Q: What does r2SCAN+rVV10 give for potassium calcium trifluoride in Pm-3m?
A: The lowest optical vibration at Γ is -32 cm⁻¹ and the highest vibration at Γ, with the longitudinal shift is 540 cm⁻¹.

Q: What does r2SCAN give for calcium scandium sulfide (CaSc₂S₄) in Pnma?
A: The density is 2.95 g/cm³, the energy above competing phases is -5 meV/atom and the cohesive energy is 5.41 eV/atom.